First-principles data

1. the reaction Ru(tmm)(CO)3* → Ru(CH2C(CH)CH2)(CO)3* + H* on Ru(10-15) precovered with 8.9 O per nm², 1.69 nm² cell, tmm: trimethylenemethane: harmonic transition-state theory on RPBE//rev-vdW-DF2 (remark: the layer has a lower arrangement that the search missed; the layer rearranges into a higher form than its reference, and a lower one may exist; the search may have missed a lower arrangement of the layer; the barrier may be too low, as DFT didn't follow the whole path; may be too fast, as any rise to the separated fragments isn't counted) log10 of the unblocked reaction probability per gas-surface encounter at 300 °C (no blocking by the layer) -16.9
2. O_i close to the Si(001)–HfSiO₄ boundary, 0.8 Å into the Si from interface 2, the lower (001) face of Si against HfSiO4, bonded to 2 Si at charge 0, bonded to 1 Hf + 1 Si at charge -2: TASK (remark: one site in one model; shallow levels aren't counted; includes a wider rearrangement of the stack; the defect moves or rebonds away from this site; its depth differs with its charge) equilibrium trap charge state with E_F at E_v of Si 0.00 e, thermodynamically stable charge state for E_F at the Si CBM -2 e
3. Hf(N(CH₃)₂)4 + SiHCl₃ → Hf(N(CH₃)₂)3(SiCl₃) + HN(CH₃)₂ (silylation, gas phase): PBE0-D3(BJ)//ωB97X-D3(BJ) (remark: not checked against measurements; the saddle lies below the separated products) enthalpy of the singlet transition state relative to the separated reactants at 298 K 26.7 kJ/mol
4. (0001)-oriented β-Si₃N₄ with 6.0 NH₂ and 6.0 NH surface species per nm², band of the bend of NH bonded to two Si (the highest in wavenumber of 3 such; one mode per cell) at the reacting site before the step N-HfCl3* + NH3 → N-HfCl2(NH2)* + HCl (earlier: HfCl4 binds at N-H and loses Cl as HCl), 1.5 nm² surface cell: r2SCAN+rVV10 (remark: not checked against measurements) IR intensity per cell with the field normal to the surface 7.7 km/mol
5. m-hafnia, Cuᵢ-Sc_{Hf}, charge +1, spin 1/2, about C1 symmetry, nucleus: O with 1 Cu at 1.91 Å and 3 Hf at 2.13 to 2.20 Å, 1.91 Å from the atom with the most spin: PBEsol on HSE06 geometries ¹⁷O isotropic hyperfine coupling constant -25.7 MHz, ¹⁷O dipolar hyperfine coupling T (A∥ = a_iso + 2T) -18.0 MHz, ¹⁷O quadrupolar coupling constant C_Q -3.44 MHz, net unpaired spin inside the atomic Voronoi polyhedron 0.107 electrons
6. a Si dangling bond (backed by three O) near the interface of SiO2 on Si(001), 3.1 Å into the amorphous SiO2 from interface 1, total charge 0, reaction: Si-H → bare Si + H on a nearby anion: HSE06 (remark: one path at one site in one model; this method missed its lab check) forward reaction barrier 3.58 eV, reverse reaction barrier 1.12 eV, total-energy change from initial to final state 2.46 eV
7. Mo2C (Pbcn), In migration by the vacancy mechanism, on Mo's site, paired with a vacancy of Mo, axes a < c < b: PBEsol on r2SCAN geometries (remark: the same calculation in r2SCAN missed its lab check) E_a for diffusion at constant c_v 2.58 eV
8. surface of dried amorphous SiO₂, with exposed Si atoms under strain and 1.4 free OH per square nanometre, Si atom (bonded to 3 O and C) of intact adsorbed SiPh(OMe)3, adsorbed at a surface density of 0.69 × 10¹⁴ per cm²: PBEsol ΔSCF on r2SCAN+rVV10 geometries (remark: not checked against measurements; one small patch, and a learned potential made the glass; the surface is metastable, as it has a lower form; at best metastable, as a reacted form is lower) Si 2p3/2 core-level shift vs. Si bonded to 3 O and C in gas-phase SiPh(OMe)3 1.39 eV
9. uncovered, distorted (100) face of TaN in its cubic phase, P atom (bonded to N and 2 Ta of the surface) of reacted PCl3 (split into P (on N and Ta) and 3 × Cl (on Ta)), adsorbed at a surface density of 0.65 × 10¹⁴ per cm²: RPBE ΔSCF on r2SCAN+rVV10 geometries (remark: not checked against measurements; the thin slab distorts; the surface is metastable, as it has a lower form; the slab is probably too thin, so it may be 0.4 eV off; other products may be lower) XPS chemical shift of P 2p3/2 vs. P bonded to 3 Cl in PCl₃(g) (adsorbate-free surface work function added) -7.42 eV
10. HZO (HfZrO₄) (Cmmm, No. 65), Re_{Zr} defect: DD-RSH-CAM (remark: spin-orbit coupling matters here, and is left out; less sure for a partly filled d or f shell) (-1/0) defect level above the top of the valence band 5.16 eV, (-1/0) defect level below the bottom of the conduction band 1.36 eV, (-2/-1) defect level above the top of the valence band 5.86 eV, (-2/-1) defect level below the bottom of the conduction band 0.66 eV
11. gaseous SiCpF3, name: (cyclopentadienyl)trifluorosilane: G0W0@ωB97X-D3(BJ)//ωB97X-D3(BJ) binding energy of occupied level 7 counted down from the HOMO, degenerate levels counted once 15.5 eV, binding energy of occupied level 8 counted down from the HOMO, degenerate levels counted once 15.9 eV, binding energy of occupied level 9 counted down from the HOMO, degenerate levels counted once 15.9 eV, binding energy of occupied level 10 counted down from the HOMO, degenerate levels counted once 16.7 eV, binding energy of occupied level 11 counted down from the HOMO, degenerate levels counted once 17.2 eV, binding energy of occupied level 12 counted down from the HOMO, degenerate levels counted once 17.9 eV
12. dissociation of adsorbed SiH₃CH₃ into adsorbed CH₃ and SiH₃ on the Si-terminated (111) surface of C54 TiSi₂ carrying 8.8 Br atoms per nm², supercell area of 1.36 nm²: harmonic transition-state theory on r2SCAN+rVV10//rev-vdW-DF2 (remark: the same calculation in rev-vdW-DF2 missed its lab check on clean surfaces' barriers; the layer has a lower arrangement that the search missed; the surface itself rearranges; the search may have missed a lower arrangement of the layer; may include a further rebuilding of the surface; the layer is metastable; only an estimate, as no saddle converged) log10 of the unblocked reaction probability per gas-surface encounter at 300 °C (no blocking by the layer) -23.9